When Al(hfac)I adsorbed on Al/Cu-terminated η2-CuAl(001) (axes b < c < a) (hfac: hexafluoroacetylacetonate) is calculated with rev-vdW-DF2, the shortest Al–Cu bond length between adsorbate and surface is 2.35 angstrom, the shortest Al_ads–Al_surf distance is 2.88 angstrom, the shortest O–Al bond length between adsorbate and surface is 1.92 angstrom, the shortest C–Al bond length between adsorbate and surface is 2.17 angstrom, the Al–I bond length in the adsorbate is 2.50 angstrom and the largest Al-O bond length inside the adsorbate is 1.89 angstrom.